Computed values

With optPBE-vdW, we obtain for the (100) surface plane of manganese germanide Mn$_5$Ge (#65) (7.4 Å slab) (remark: doubtful: it includes the strain energy of another functional's geometry) a surface energy σ of 2.62 J/m^2.

Calculations on the (100) surface of WPt4Cu3 (I4/mmm) (7.8 Å film) with PBEsol yield a surface energy σ of 2.39 J/m^2.

Calculations on a BaO$_6$Cl$_2$(010) slab (#43) (13.3 Å slab) with r2SCAN yield a surface energy σ of 0.24 J/m^2.

With HISS, we obtain for the (11$\bar{2}$0) surface plane of Ru$_3$CuAl$_2$ intermetallic (#164) (4.2 Å slab) (remark: doubtful: it includes the strain energy of another functional's geometry) a surface energy σ of 2.35 J/m^2.

With r²SCAN+SOC, we obtain for the (010) surface plane of NbSn intermetallic (#63) (10.2 Å slab) (remark: doubtful: it includes the strain energy of another functional's geometry) a surface energy σ of 1.15 J/m^2.

Calculations on a Zr$_6$GeBi$_2$(10$\bar{1}$0) slab (#189) (13.2 Å slab) with HISS (remark: doubtful: it includes the strain energy of another functional's geometry) yield a surface energy σ of 1.47 J/m^2.

Calculations on a CdAlSbSe(11$\bar{2}$0) slab (#160) (10.8 Å slab) with mBEEF (remark: doubtful: it includes the strain energy of another functional's geometry) yield a surface energy σ of 0.45 J/m^2.

With PBEsol, we obtain for the (110) surface plane of scandium telluride Sc$_3$Te$_4$ (#12) (3.9 Å slab) a surface energy σ of 0.58 J/m^2.